| Crystal | Space group | Method | Computed band gap [eV] |
|---|---|---|---|
| Hf3In | P6_3/mmc | TM | 0.00 |